{"compound": "methylated amorphous SiO2 as a model for SiOCH, with 2.8 Si–CH3 nm⁻² and 1.4 OH nm⁻²", "system": "reaction O-H* + SiH3Cl → O-SiH3* + HCl, slab cell with a surface area of 1.45 nm²", "method": "HSE06-D3(BJ)//r2SCAN+rVV10", "remark": "not checked against measurements; one patch of a glass that a learned potential made; the slab may have a lower form", "reaction energy (from the separated reactants to the adsorbed products) [eV]": -0.47, "reaction energy (from the separated reactants to the separated products) [eV]": -0.22, "desorption energy of the gaseous product [eV]": 0.25}
{"compound": "SiN(CH3)2* + H* → HN(CH3)2* + Si* on the silicon-terminated (112) surface of tetragonal MoSi2", "method": "RPBE//rev-vdW-DF2", "remark": "not checked against measurements", "reaction energy (each species adsorbed separately) [eV]": -0.20}
{"compound": "oxygen vacancy with incorporated nitrogen near the interface between amorphous Al2O3 and the amorphous In3GaZn2O8 beneath it", "system": "0.6 Å from interface 2 on the amorphous In3GaZn2O8 side", "method": "HSE06", "remark": "one site in one model; this method missed its lab check", "isotropic N-14 hyperfine coupling of the atom with the most spin (charge state +3) [MHz]": 21.7}
{"compound": "baddeleyite-type hafnium dioxide", "system": "substitutional aluminum on the hafnium site, defect charge of +1", "method": "r2SCAN", "distance from Al to O (the 7th nearest O) [Å]": 2.73, "stretching force constant between Al and O (the 7th nearest O) [eV/Å²]": 0.6}
{"compound": "RhAl(110)/w-AlN(0001)/RhAl(110) heterostructure under short-circuit boundary conditions", "system": "film thickness 8 cation planes, CsCl-structured RhAl strained in-plane to match the film, atomically sharp interfaces, single-domain state", "method": "r2SCAN+rVV10", "remark": "not checked against measurements", "lower principal strain of the electrode to fit the film (positive if tensile) [%]": 4.2, "higher principal strain of the electrode to fit the film (positive if tensile) [%]": 6.4}
{"compound": "amorphous Si3N4 with 4.3×10¹⁴ cm⁻² NH2 and 4.3×10¹⁴ cm⁻² NH", "system": "H2O adsorbed on a full inhibitor layer of methanesulfonic acid (bound by MeSO3H + NH2* → CH3SO3* + NH3; 3.4 per nm²), slab cell with a surface area of 1.16 nm²", "method": "HSE06-D3(BJ)//r2SCAN+rVV10", "remark": "r2SCAN+rVV10 missed its lab check on layers' densities and losses; one patch of a glass that a learned potential made; the slab has a lower form", "molecular adsorption energy (negative if bound) [eV]": -0.57}
{"compound": "a Si dangling bond (backed by three O) near the interface of SiO2 on Si0.75Ge0.25(001) strained to Si", "system": "3.6 Å into the amorphous SiO2 from interface 2, total charge 0, reaction: Si• + HF → Si-F + H", "method": "RPBE", "remark": "one path at one site in one model; the released atom ends up bonded, not free; not checked against measurements", "energy of the initial state relative to the neutral dangling bond alone and HF in the gas [eV]": -0.05, "energy of the transition state relative to the neutral dangling bond alone and HF in the gas [eV]": 0.86, "reaction energy from separated reactants to separated products [eV]": -0.68}
{"compound": "GeAsSe", "space_group": "Pnna, orthorhombic", "system": "substitutional antimony on the selenium site", "method": "DD-RSH-CAM", "remark": "this method missed its lab check on levels", "emission width at 300 K (hole capture at charge -1) [eV]": 0.21}
{"compound": "indium gallium oxide (amorphous, 1 In per 5 Ga)", "system": "O atom (neighbours Ga at 1.98 Å (which has 4 O), Ga at 2.09 Å (4 O), In at 2.14 Å (6 O), In at 2.28 Å (5 O); 2.52 Å from the defect) at an O vacancy holding two H (charge 0; as two H on metals; the missing O was bonded to 1 In and 3 Ga; nearest metals Ga at 2.1 Å, Ga at 2.1 Å, In at 2.3 Å, Ga at 2.8 Å and In at 3.5 Å)", "method": "r2SCAN", "remark": "not checked against measurements; a learned potential made the glass; with the core hole its sign may differ", "initial-state O 1s binding-energy shift (relative to its element's mean in the defect-free film) [eV]": -0.11, "initial-state O 1s binding-energy shift (relative to the same atom without the defect) [eV]": -0.51}
{"compound": "clean Co(0001)", "system": "reaction [C2H5O]* + Hf(NMe2)4 → NMe2* + [C2H5O]Hf(NMe2)3 (Hf(NMe2)4 = tetrakis(dimethylamido)hafnium) at a full inhibitor layer of ethanol (bound by EtOH → C2H5O* + ½ H2; 5.4 per nm²), less one molecule per cell,, slab cell with a surface area of 1.47 nm²", "method": "rev-vdW-DF2//r2SCAN+rVV10", "remark": "not checked against measurements; an unconfirmed saddle; the reference layer relaxed to a lower form", "transition-state energy (relative to the separated reactants) [eV]": 1.18, "activation barrier (from the adsorbed state) [eV]": 1.73}
{"compound": "a C vacancy near the interface of SiO2 on 4H-SiC(11-20)", "system": "0.8 Å into the 4H-SiC from interface 2, at a site bonded to 1 O + 3 Si", "method": "r2SCAN", "remark": "one site in one model; the defect moves or rebonds away from this site; includes a wider rearrangement of the stack; a charge may be bound only by the small cell; an unsure charge correction; the same calculation in HSE06 missed its lab check", "transition level above valence band of 4H-SiC (0/-3) [eV]": 2.27}
{"compound": "the asymmetric 94° grain boundary (-1 -2 1)/(-3 -2 5) in FeB-type TiSi", "method": "r2SCAN", "remark": "not checked against measurements", "grain boundary energy [J/m²]": 1.54}
{"compound": "Rh substituted at the Ru position in non-crystalline Ru37Ta37N26", "system": "averaged over sites", "method": "PBEsol on r2SCAN geometries", "remark": "not checked against measurements; a learned potential made the glass; only 1 site gave a value; sites were chosen for an easy hop of the host's atom", "binding energy to a neighbouring Ru vacancy (positive if they attract) [eV]": 0.06, "activation energy of the vacancy hop relative to Ru's own (barrier difference less binding) [eV]": -0.37}
{"compound": "gaseous Al(EtCp)Me2", "system": "name: (ethylcyclopentadienyl)dimethylaluminium", "method": "ωB97M-V//ωB97X-D3(BJ)", "remark": "not checked against measurements; the ion is at best metastable", "adiabatic electron affinity (the anion is rearranged) [eV]": -0.19, "anion vertical detachment energy (the anion is rearranged) [eV]": 0.98}
{"compound": "non-crystalline In–Ga–Zn oxide with [In]:[Ga]:[Zn] = 1:3:2", "system": "Ga atom (bonded to 4 O; 3.72 Å from the defect) at an O vacancy holding two H (charge 0; as two H on metals; the missing O was bonded to 2 In, 1 Ga and 1 Zn; nearest metals In at 1.6 Å, Ga at 1.8 Å, Zn at 2.7 Å, In at 3.3 Å and Ga at 3.8 Å)", "method": "r2SCAN", "remark": "such values missed their lab check; a learned potential made the glass; the structure isn't a minimum in HSE06; includes a lasting rearrangement of the glass", "quadrupole coupling C_Q of ⁷¹Ga [MHz]": -18.7, "field-gradient asymmetry η": 0.26}
{"compound": "gas-phase dissociation Ir(NMe2)⁻ → Ir⁻ + NMe2", "method": "ωB97M-V//ωB97X-D3(BJ)", "remark": "not checked against measurements", "dissociation energy at 0 K [eV]": 2.17}
{"compound": "clean Ir(111)", "system": "etch step Cl2(g) → Cl (on 1 Ir) + Cl (on 3 Ir) (Cl2 breaking its Cl-Cl bond), A = 1.02 nm² per surface cell", "method": "RPBE//r2SCAN+rVV10", "remark": "not checked against measurements", "reaction energy (from the separated reactants to the product) [eV]": -2.22}
{"compound": "indium gallium oxide (amorphous, 1 In per 1 Ga)", "system": "O atom (bonded to 4 In; 2.76 Å from the defect) at an O vacancy (charge +2; the missing O was bonded to 3 In; nearest metals In at 1.9 Å, In at 2.3 Å, In at 2.4 Å, In at 3.1 Å and Ga at 3.2 Å)", "method": "r2SCAN", "remark": "not checked against measurements; a learned potential made the glass; without the cell's charged background, about 0.2 eV higher per unit of positive charge; with the core hole its sign may differ", "initial-state O 1s binding-energy shift (relative to its element's mean in the defect-free film) [eV]": 0.48, "initial-state O 1s binding-energy shift (relative to the same atom without the defect) [eV]": 0.42}
{"compound": "amorphous InGaZnO4 cooled from the melt at 3 K/ps", "system": "Ga atom (neighbours O at 1.89, 1.90, 1.96 and 2.30 Å; nearest metal Zn at 2.78 Å; 1.51 Å from the defect) with the most spin in its sphere at an O vacancy (charge +1; the missing O was bonded to 1 Ga and 2 Zn; nearest metals Ga at 1.5 Å, Zn at 2.0 Å, Zn at 2.0 Å, Ga at 2.9 Å and Ga at 3.0 Å)", "method": "LAK on r2SCAN geometries", "remark": "not checked against measurements; a learned potential made the glass; the isotropic part lacks core polarization; this form is never the stable one in HSE06", "isotropic ⁶⁹Ga hyperfine coupling [MHz]": 2027, "principal ⁶⁹Ga hyperfine value (smallest in size) [MHz]": 1957, "principal ⁶⁹Ga hyperfine value (middle in size) [MHz]": 1962, "principal ⁶⁹Ga hyperfine value (largest in size) [MHz]": 2162}
{"compound": "two-atom system of uncharged Rb and Mo in free space", "system": "ΔE = E_pair − ΣE_atom, lowest electronic state identified", "method": "scalar-relativistic PBE0", "remark": "not checked against measurements", "interaction energy (0.3 Å apart) [eV]": 9615.6, "interaction energy (0.4 Å apart) [eV]": 4530.1, "interaction energy (0.45 Å apart) [eV]": 3277.2, "interaction energy (0.5 Å apart) [eV]": 2338.2, "interaction energy (0.6 Å apart) [eV]": 1277.4, "interaction energy (0.7 Å apart) [eV]": 763.9}
{"compound": "two-atom system of uncharged V and Hf in free space", "system": "ΔE = E_pair − ΣE_atom, lowest electronic state identified", "method": "scalar-relativistic CCSD(T)", "remark": "not checked against measurements", "interaction energy (0.8 Å apart) [eV]": 357.9, "interaction energy (0.9 Å apart) [eV]": 207.4}
{"compound": "the rock-salt ZrN(001) / hcp Ru(0001) junction", "system": "listed from the bottom up, matched at 3:5 surface cells, strained by up to 1.1%, each crystal's close-packed rows turned from the last one's by 14°", "method": "PBEsol", "remark": "the same calculation in r2SCAN missed its lab check; an idealized interface", "work of adhesion (between the lower ZrN and the upper Ru) [J/m²]": 2.48}
{"compound": "clean Ge(001)-2×1", "system": "reaction Si3H8(g) → SiH(SiH3)2* + H* (dissociative adsorption) at the two atoms of one dimer (bare Ge and bare Ge), 2.56 nm² cell", "method": "HSE06-D3(BJ)//r2SCAN+rVV10", "remark": "not checked against measurements", "adsorption energy before reaction (negative if bound) [eV]": -1.07, "reaction energy (from the separated reactants to the product) [eV]": -2.31}
{"compound": "gas-phase reaction NbCl4(NiPr2) → NbCl4 + NiPr2", "method": "a collision-limit estimate on PBE0-D3(BJ)", "remark": "not checked against measurements", "log10 of an upper bound on the high-pressure rate constant in s⁻¹ (200 °C)": -5.9, "log10 of an upper bound on the high-pressure rate constant in s⁻¹ (300 °C)": -1.3, "log10 of an upper bound on the high-pressure rate constant in s⁻¹ (400 °C)": 1.8}
{"compound": "gaseous RuF2(OH)", "system": "name: difluoro(hydroxo)ruthenium", "method": "CCSD(T)//ωB97X-D3(BJ)", "remark": "not checked against measurements; a ground state's spin is unsure", "adiabatic electron affinity [eV]": 2.52}
{"compound": "titanium-doped o-HfO2 (Pbcn), dopant content 3.12% of cation sites", "system": "fully relaxed Hf31TiO64 supercell, one special quasi-random structure", "method": "LDA", "remark": "not checked against measurements", "energy relative to the polar Pca21 phase [meV per formula unit]": 112.8}
{"compound": "CF2 adsorbed on bare Ta(110)", "system": "coverage 0.81 per nm², intact", "method": "rev-vdW-DF2", "remark": "at best metastable, as a reacted form is lower in r2SCAN+rVV10", "shortest bond from adsorbate C to surface Ta [Å]": 2.10}
{"compound": "Sc(CH3NC(CH3)NCH2) adsorbed on Al/Sc-terminated Al3Sc(111) precovered with 12.1 N per nm²", "system": "lateral cell area: 1.16 nm²", "method": "RPBE//rev-vdW-DF2", "remark": "the same calculation in rev-vdW-DF2 missed its lab check on clean surfaces; the surface itself rearranges; the layer rearranges into a lower form than its reference; the layer has a lower arrangement that the search missed; may include a further rebuilding of the surface", "formation energy (against Sc(s), CH4(g), NH3(g) and H2(g)) [eV]": 1.60}
{"compound": "amorphous Ga-Zn oxide (Ga:Zn = 1:1)", "system": "Zn atom (bonded to 5 O at 1.99 to 2.35 Å), defect-free, quenched sample 1", "method": "r2SCAN", "remark": "such values missed their lab check; a learned potential made the glass", "quadrupole coupling C_Q of ⁶⁷Zn [MHz]": -14.8, "field-gradient asymmetry η": 0.73}
{"compound": "Si(100)-(2×1)-H phase with all dimers doubly occupied as H–Si–Si–H", "system": "band of the bend of SiH bonded to three Si (2 modes per cell) at the reacting site after the step Si-H* + HfCp(NMe2)3 → Si-Hf(C5H5)(NMe2)2* + HNMe2, A_cell = 1.2 nm²", "method": "rev-vdW-DF2", "remark": "not checked against measurements; the product may have lower forms", "infrared intensity (per cell, field normal to the surface) [km/mol]": 0.3}
{"compound": "a 3-atom Mo cluster on TiN(111), with a full layer of NH in the places of the next N", "system": "lowest heaped or upright form", "method": "r2SCAN+rVV10", "remark": "an idealized termination", "shortest Mo-Mo distance within the cluster [Å]": 2.31, "shortest distance to a surface N atom [Å]": 2.00, "net Bader charge on the cluster [e]": 1.55, "net Hirshfeld spin moment on the cluster [μB]": 0.7, "adhesion energy against the free cluster frozen in this shape (positive if bound) [eV]": 5.46}
{"compound": "amorphous In-Zn oxide (In:Zn = 1:3)", "system": "O atom (neighbours Zn at 1.94 Å (which has 4 O), Zn at 1.97 Å (4 O), In at 2.29 Å (5 O), In at 2.47 Å (6 O); 1.57 Å from the defect) at an O vacancy holding one H (charge -1; as H on metal; the missing O was bonded to 2 In and 2 Zn; nearest metals Zn at 1.8 Å, In at 2.0 Å, In at 2.3 Å, Zn at 2.4 Å and Zn at 3.3 Å)", "method": "r2SCAN", "remark": "not checked against measurements; a learned potential made the glass; it may ionize in a larger cell; metals trap two of the electrons, and in HSE06 such forms are almost never as stable as charge +1; without the cell's charged background, about 0.2 eV higher per unit of positive charge; with the core hole its sign may differ", "initial-state O 1s binding-energy shift (relative to its element's mean in the defect-free film) [eV]": -0.33, "initial-state O 1s binding-energy shift (relative to the same atom without the defect) [eV]": -0.72}